Calculated properties

formula; system; method; remark; result
an adlayer of CN on Al-terminated Ni2Al3(10-11); 1.21 nm² cell; RPBE//rev-vdW-DF2; not checked against measurements; "adlayer formation energy per adsorbate at 0.8 nm⁻², from CH4(g), NH3(g) and H2(g) 2.34 eV; adlayer formation energy per adsorbate at 4.1 nm⁻², from CH4(g), NH3(g) and H2(g) 2.38 eV; adlayer formation energy per adsorbate at 5.8 nm⁻², from CH4(g), NH3(g) and H2(g) 2.54 eV; adlayer formation energy per adsorbate at 8.3 nm⁻², from CH4(g), NH3(g) and H2(g) 2.87 eV"
θ-CuAl2(101) (Al/Cu termination) with a C2H5 adlayer; simulation cell of 1.41 nm² in the surface plane; optB88-vdW//rev-vdW-DF2; "not checked against measurements; the surface itself rearranges; at best metastable in rev-vdW-DF2; may be far too high, as forms that rebuild the surface were set aside"; "E_f per adsorbate at 9.2 nm⁻² (average, referenced to CH4(g) and H2(g)) 1.69 eV; E_f per adsorbate at 9.9 nm⁻² (average, referenced to CH4(g) and H2(g)) 1.87 eV"
an adlayer of acac on Rh(100); 1.82 nm² cell, acac: acetylacetonate; optB88-vdW//rev-vdW-DF2; not checked against measurements; "adlayer formation energy per adsorbate at 0.6 nm⁻², from CH4(g), H2O(g) and H2(g) 3.60 eV; adlayer formation energy per adsorbate at 1.1 nm⁻², from CH4(g), H2O(g) and H2(g) 3.50 eV; adlayer formation energy per adsorbate at 1.7 nm⁻², from CH4(g), H2O(g) and H2(g) 3.50 eV; adlayer formation energy per adsorbate at 2.2 nm⁻², from CH4(g), H2O(g) and H2(g) 3.57 eV; adlayer formation energy per adsorbate at 2.8 nm⁻², from CH4(g), H2O(g) and H2(g) 3.89 eV; adlayer formation energy per adsorbate at 3.3 nm⁻², from CH4(g), H2O(g) and H2(g) 4.06 eV"